The band of the antisymmetric Si-C stretch of C bonded to four Si (mixed with the motion of the slab's own bonds; twist of SiH2 bonded to C and Si; one mode per cell) at the reacting site after the step Si2H6(g) → Si2H5* + H* (at the two atoms of one dimer (bare Si and bare C)) on adsorbate-free Si(001)-(2x1) (lateral cell size 2.4 nm²) was studied in r2SCAN+rVV10 (remark: the product may have lower forms; less sure, as it couples to atoms that were held), where its harmonic frequency equals 636 1/cm.
The band of the antisymmetric Hf-O stretch of O bonded to C and Hf (one mode per cell) at the reacting site after the step O-H* + Hf(OMe)4 → O-Hf(OMe)3* + MeOH on α-cristobalite SiO₂(101) slab bearing 4.9 single silanols (≡Si-OH) per square nanometer of surface (lateral cell size 1.6 nm²) was studied in rev-vdW-DF2 (remark: such values missed their lab check in r2SCAN+rVV10; the product may have lower forms; less sure, as it couples to atoms that were held), where its harmonic frequency equals 453 1/cm.
Within RPBE at r2SCAN's lattice, a complex of Be replacing Si and the O interstitial (Be_{Si}–Oᵢ) in 4H-silicon carbide in P6₃mc, hexagonal (4H polytype, charge -2, Cs symmetry, local vibrational mode: the 2nd highest of 5, mostly of atoms other than the defect's O and Be) is found to have a harmonic vibrational frequency of 999 1/cm.
Within r2SCAN, a complex of C replacing O and Zr replacing Hf (C_{O}–Zr_{Hf}) in monoclinic hafnium dioxide in P2₁/c, monoclinic (charge +3, at a 3-fold site of O, C1 symmetry, local vibrational mode: the highest of 2) (remark: its lab check passed, but had no case like this) is found to have a harmonic vibrational frequency of 1032 1/cm, a harmonic vibrational wavenumber after ¹²C → ¹³C isotopic substitution of the defect's C of 1008 1/cm and a harmonic frequency ω with an O atom 1.39 Å away from the defect's C labeled as ¹⁸O instead of ¹⁶O of 1015 1/cm.
Within rev-vdW-DF2, the band of the antisymmetric N-H stretch of weakly hydrogen-bonded NH2 bonded to Si (3 modes per cell) at the reacting site before the step N-H* + HfCp(NMe2)3 → N-Hf(C5H5)(NMe2)2* + HNMe2 on β-Si₃N₄(0001) with NH₂ and NH coverages of 6.0 and 6.0 nm⁻² (lateral cell size 1.5 nm²) (remark: such values missed their lab check in r2SCAN+rVV10) is found to have an intensity-weighted average harmonic wavenumber of 3491 1/cm.